We ran r²SCAN-D4/SMD//B3LYP-D4 on the aqueous hydrolysis by water of the Ge-O bond in the germanium silicate cluster model GeF₃-OSi(OH)₃ (associative reaction in pure water with 3 more waters included explicitly) (remark: this method missed its lab check; the change with temperature is unreliable) and found that its per-bond log10 TST rate (rate in s⁻¹) in water alone at T = 80 °C is 6.1 and its per-bond log10 TST rate (rate in s⁻¹) in water alone at T = 160 °C is 7.2.

We ran LC-ωPBE-D3(BJ)/SMD//B3LYP-D4 on the aqueous oxidation of the Si-P bond of SiH2(OH)-PH2 (a cluster model of phosphorus-doped silicon) by H2O2 with F⁻ (microsolvated by 3 additional waters, 1 M etchant with its components preassociated, oxidation via a stepwise route) (remark: this method missed its lab check; the change with temperature is unreliable) and found that its log10 of the per-bond transition state theory rate in s⁻¹ at 80 °C with 1 M preformed etchant complex is -3.3.

We ran r²SCAN-D4/SMD//B3LYP-D4 on the aqueous cleavage of the Si-O bond of Si(OSiH3)2(O⁻)-OSiH3 (a cluster model of SiO2 in an alkali) by acid hydrolysis with H3O⁺ (3 further explicit waters, etchant at 1 mol/L, associative path) (remark: this method missed its lab check; the change with temperature is unreliable) and found that its log10 of the Eyring rate constant per bond (s⁻¹) at 80 °C and 1 M etchant is 3.7 and its log10 of the Eyring rate constant per bond (s⁻¹) at 160 °C and 1 M etchant is 5.0.

We ran ωB97M-V/C-PCM//B3LYP-D4 on Al-N bond breaking by HCl(aq) in AlN modeled as an Al(OH)₂(H₂O)-NHAl(OH)₂(H₂O) cluster (direct reaction with 1 M pre-associated etchant without forming an adduct, 3 extra explicit solvent waters) (remark: this method missed its lab check; the change with temperature is unreliable; the metal has fewer neighbors than in many solids, so may react far more easily than its film; the metal may hold too few waters; ωB97M-V's barriers on metals are below measured ones; forms with a further bridge, which can be much lower, were left out) and found that its log10 of the per-bond transition state theory rate in s⁻¹ at 80 °C with 1 M preformed etchant complex is 4.8.

We ran PBE0-D3(BJ)/SMD//B3LYP-D4 on the aqueous reaction in which H₂O₂ combined with NH₃ oxidizes the silicon–silicon bond of SiF₃-SiH₃ (a molecular model of silicon) (microsolvated by 3 additional waters, 1 M etchant with its components preassociated, oxidation via a stepwise route) (remark: this method missed its lab check; the change with temperature is unreliable; a deeper minimum may come first, from which it would be higher) and found that its log10 of the per-bond transition state theory rate in s⁻¹ at 80 °C with 1 M preformed etchant complex is 6.0.

When Al-N bond breaking by HF(aq) in AlN modeled as an AlF₂(H₂O)-NHAl(OH)₂(H₂O) cluster (3 additional explicit waters, etchant concentration 1 mol/L, via initial coordination of the entering group to the metal) is calculated with r²SCAN-D4/SMD//B3LYP-D4 (remark: this method missed its lab check; the change with temperature is unreliable; the metal has fewer neighbors than in many solids, so may react far more easily than its film; the metal may hold too few waters; ωB97M-V's barriers on metals are below measured ones; forms with a further bridge, which can be much lower, were left out), the log10 of the Eyring rate constant per bond (s⁻¹) at 80 °C and 1 M etchant is 6.2.

When the aqueous cleavage of the Ge-Ge bond of GeH2(OH)-GeH3 (a cluster model of germanium) by acid hydrolysis with H3O⁺ (3 further explicit waters, etchant at 1 mol/L, direct path with no adduct) is calculated with ωB97M-V/C-PCM//B3LYP-D4 (remark: this method missed its lab check; the change with temperature is unreliable; probably too high, as the hydronium must stay beside the bond; ωB97M-V's barriers for Ge and SiGe are far above those from measured etch rates), the log10 of the Eyring rate constant per bond (s⁻¹) at 80 °C and 1 M etchant is -18.1 and the log10 of the Eyring rate constant per bond (s⁻¹) at 160 °C and 1 M etchant is -14.1.

We ran ωB97M-V/C-PCM//B3LYP-D4 on the oxidation of the Ge–Si bond in the SiGe cluster model GeH₂(SiH₃)-SiH₃ by H₂O₂ in aqueous solution (concerted (one-step) oxidation with 1 M etchant and no further explicit water molecules) (remark: this method missed its lab check; the change with temperature is unreliable; ωB97M-V's barriers for Ge and SiGe are far above those from measured etch rates) and found that its log10 of the Eyring rate constant per bond (s⁻¹) at 80 °C and 1 M etchant is -13.2.

We ran LC-ωPBE-D3(BJ)/SMD//B3LYP-D4 on the aqueous cleavage of the Si-N bond of Si(NH2)3-NH2 (a cluster model of silicon nitride) by acid hydrolysis with H3O⁺ (6 further explicit waters, etchant at 1 mol/L, associative path) (remark: this method missed its lab check; the change with temperature is unreliable; ωB97M-V's Si-N barriers are far below those from measured etch rates) and found that its log10 of the Eyring rate constant per bond (s⁻¹) at 80 °C and 1 M etchant is 6.7 and its log10 of the Eyring rate constant per bond (s⁻¹) at 160 °C and 1 M etchant is 8.2.

When the aqueous-phase reaction of NH₂O⁻ with Ge(GeH₃)₂(OH)-GeH₃ (Ge cluster model) that breaks the Ge-Ge bond (3 extra explicit H2O, [etchant] = 1 M, associative pathway) is calculated with PBE0-D3(BJ)/SMD//B3LYP-D4 (remark: this method missed its lab check; the change with temperature is unreliable; ωB97M-V's barriers for Ge and SiGe are far above those from measured etch rates), the log10 of the Eyring rate constant per bond (s⁻¹) at 80 °C and 1 M etchant is -0.6.

We ran r²SCAN-D4/SMD//B3LYP-D4 on the aqueous cleavage of the Si-O bond of Si(C(CH3)3)(CH3)2-OSiH3 (a cluster model of a silylated oxide or low-k film) by H3PO4 (3 more waters included explicitly, 1 mol dm⁻³ etchant, proceeds directly with no adduct) (remark: this method missed its lab check; the change with temperature is unreliable) and found that its log10 of the Eyring rate constant per bond (s⁻¹) at 80 °C and 1 M etchant is -8.3 and its log10 of the Eyring rate constant per bond (s⁻¹) at 160 °C and 1 M etchant is -6.1.

When the aqueous oxidation of the Ge-H bond of GeH2(GeH3)-H (a cluster model of germanium) by peracetic acid with HF (3 further explicit waters, etchant at 1 mol/L, its parts already together, one-step oxidation) is calculated with r²SCAN-D4/SMD//B3LYP-D4 (remark: this method missed its lab check; the change with temperature is unreliable; B3LYP-D4 and ωB97M-V disagree, so the saddle may be misplaced; ωB97M-V's barriers for Ge and SiGe are far above those from measured etch rates), the log10 of the per-bond transition state theory rate in s⁻¹ at 80 °C with 1 M preformed etchant complex is 1.3.

When aqueous-phase Si–N bond cleavage by H2O, assisted by H₃PO₄, at the SiF₂-NH linkage of the ring SiF₂NH(SiH₂NH)₂ (cluster model of silicon nitride) (3 extra explicit H2O, [etchant] = 1 M, associative pathway) is calculated with LC-ωPBE-D3(BJ)/SMD//B3LYP-D4 (remark: this method missed its lab check; the change with temperature is unreliable; ωB97M-V's Si-N barriers are far below those from measured etch rates), the log10 of the Eyring rate constant per bond (s⁻¹) at 80 °C and 1 M etchant is 0.9 and the log10 of the Eyring rate constant per bond (s⁻¹) at 160 °C and 1 M etchant is 3.1.

When the hydrolysis of the Si–F bond in Si(SiH₃)₃–F (a cluster model of halogen-etched silicon) in aqueous solution (associative reaction in pure water with 2 more waters included explicitly) is calculated with r²SCAN-D4/SMD//B3LYP-D4 (remark: this method missed its lab check; the change with temperature is unreliable), the per-bond log10 TST rate (rate in s⁻¹) in water alone at T = 80 °C is 1.4 and the per-bond log10 TST rate (rate in s⁻¹) in water alone at T = 160 °C is 1.8.

When the aqueous Si(SiH₃)₂(OH)-H + OH⁻ reaction (Si-H cleavage, Si cluster model) (3 extra explicit H2O, [etchant] = 1 M, associative pathway) is calculated with DLPNO-CCSD(T)/CBS//B3LYP-D4 plus ωB97M-V/SMD solvation (remark: this method missed its lab check; the change with temperature is unreliable; rough, as its top isn't a saddle), the log10 of the Eyring rate constant per bond (s⁻¹) at 80 °C and 1 M etchant is 3.1.

When the aqueous oxidation of the Si-Si bond of Si(OH)F-Si on an edge of a ten-atom cage cut from silicon and capped with H, as on a (100) face (a cluster model of silicon) by ClO⁻ (3 further explicit waters, etchant at 1 mol/L, multistep oxidation) is calculated with PBE0-D3(BJ)/SMD//B3LYP-D4 (remark: this method missed its lab check; the change with temperature is unreliable; rough, as its top isn't a saddle; only the oxidant's O transfer was searched, and its Cl transfer may be much faster), the log10 of the Eyring rate constant per bond (s⁻¹) at 80 °C and 1 M etchant is 6.0.